Within HSE, Ba2AlMoO6 in C2/m is found to have a calculated smallest direct gap of 1.60 eV.

Within r²SCAN, NbY2C2 in C2/c, No. 15 is found to have an elastic constant C44 of 69.2 GPa, an elastic constant C55 of 108 GPa, an elastic constant C66 of 74.8 GPa, an elastic constant C15 of -17.8 GPa, an elastic constant C25 of 13.1 GPa and an elastic constant C35 of -15.4 GPa.

Within r²SCAN, AuCuRhMg in F-43m, No. 216 is found to have an average Bader charge of Mg of 1.61 e, an average Bader charge of Rh of -0.74 e, an average Bader charge of Cu of 0.16 e and an average Bader charge of Au of -1.03 e.

Within r2SCAN+U, FeK3F6 in Fm-3m, No. 225 is found to have an E_above_hull of 34 meV/atom and a ρ_calc of 2.81 g/cc.

Hf3V8In in R3m was studied in r²SCAN, where its magnetic moment equals 0.09 Bohr magnetons per atom.

Within r2SCAN+rVV10, CuPd3Ba8 in R-3m, No. 166 is found to have a magnetic moment at the Cu site of -0.03 μ_B.

Within r²SCAN, Ni3Pt in I4/mmm is found to have an ε_2 at 3 eV excluding the intraband (Drude) term of 11 and an ε_2 at 5 eV excluding the intraband (Drude) term of 5.3.

InVHfC in P63mc, No. 186 was studied in r²SCAN, where its average Bader volume per Hf atom equals 13.9 Å^3, its average Bader volume per V atom equals 10.6 Å^3, its average Bader volume per In atom equals 24.8 Å^3 and its average Bader volume per C atom equals 12.8 Å^3.

TiV3O9 in Cc was studied in r2SCAN+U, where its depth of the other spin channel's band edge below the valence band maximum equals 2.25 eV and its opposite-spin conduction band edge above the CBM equals 0.28 eV.

Within r²SCAN, ScNbNi4Al2 in P4/mmm is found to have an ε_2 at 0.5 eV excluding the intraband (Drude) term of 54, an ε_2 at 0.75 eV excluding the intraband (Drude) term of 43, an ε_2 at 1 eV excluding the intraband (Drude) term of 23, an ε_2 at 1.25 eV excluding the intraband (Drude) term of 16, an ε_2 at 1.5 eV excluding the intraband (Drude) term of 13 and an ε_2 at 2 eV excluding the intraband (Drude) term of 15.

MnPbF4 in C2/c, No. 15 was studied in HSE, where its calculated bandgap equals 4.30 eV.

LaPdGaGe2 in I-4m2 was studied in r²SCAN, where its average Bader charge of La equals 1.53 e, its average Bader charge of Pd equals -0.69 e, its average Bader charge of Ga equals 0.09 e and its average Bader charge of Ge equals -0.46 e.

Ta2MoRh in Fm-3m was studied in r²SCAN, where its K_0 equals 250 GPa.

Au8Zn5Ga in I-4 was studied in r²SCAN, where its σ_abs/V for a small spherical nanoparticle in water at λ = 400–700 nm equals 12 μm²/μm³ and its σ_abs/V for a small spherical nanoparticle in water at λ = 700–1350 nm equals 1.3 μm²/μm³.

AlMn2Ba2F11 in P32, No. 145 was studied in r2SCAN+U, where its magnetic moment equals 0.00 Bohr magnetons per atom.

Within r2SCAN shifted to the HSE06 gap, AlRb2H2F3 in Cmmm, No. 65 is found to have a n_∞ of 1.45, an ε_inf of 2.11, a n at 589 nm of 1.46, a birefringence Δn at long wavelengths of 0.014, a Δn at 589 nm of 0.017 and a reciprocal dispersive power of 55.

Within r²SCAN, FeLa6Ge2 in P-62m, No. 189 is found to have a n(Ge 4s) per atom summed over filled states of 1.4, a centroid of the occupied Ge 4s PDOS (E_F = 0) of -7.95 eV, a n(Ge 4p) per atom summed over filled states of 3.0 and a centroid of the occupied Ge 4p PDOS (E_F = 0) of -1.81 eV.

RbGa3Se2O6F6 in P63mc, No. 186 was studied in r²SCAN, where its n(Se 4p) per atom summed over filled states equals 2.1, its centre of gravity of the occupied Se 4p states with respect to the top of the valence band equals -3.95 eV, its n(O 2p) per atom summed over filled states equals 4.9, its centre of gravity of the occupied O 2p states with respect to the top of the valence band equals -1.98 eV, its n(F 2p) per atom summed over filled states equals 5.6 and its centre of gravity of the occupied F 2p states with respect to the top of the valence band equals -3.35 eV.

Within r2SCAN+rVV10, CsK2PuCl6 in R3 is found to have an atomic volume of 35.5 Å³/atom.

Within r2SCAN+U, MnCd2Cs3F9 in P-3m1, No. 164 is found to have a nearest-neighbour Mn–F distance of 2.14 Å, a nearest-neighbour Cd–F distance of 2.24 Å and a nearest-neighbour Cs–F distance of 3.12 Å.

Sn2V in P6222, No. 180 was studied in r²SCAN, where its magnitude of m_s(V) with SOC equals 2.37 μ_B.

Ni5CuB2 in Immm was studied in r²SCAN, where its average Bader volume per Ni atom equals 10.4 Å^3, its average Bader volume per Cu atom equals 11.8 Å^3 and its average Bader volume per B atom equals 7.0 Å^3.

Within r2SCAN+rVV10, La6AlSe5 in C2/m is found to have an ε_2 at 3 eV excluding the intraband (Drude) term of 3.3 and an ε_2 at 5 eV excluding the intraband (Drude) term of 7.2.

GaInLa2Se5 in Cmc21, No. 36 was studied in r2SCAN+rVV10, where its n(La 5d) per atom summed over filled states equals 1.8, its n(La 4f) per atom summed over filled states equals 0.2, its centre of gravity of the occupied La 4f states with respect to the top of the valence band equals -2.01 eV, its n(In 5s) per atom summed over filled states equals 1.8, its centre of gravity of the occupied In 5s states with respect to the top of the valence band equals -2.84 eV and its n(In 5p) per atom summed over filled states equals 1.0.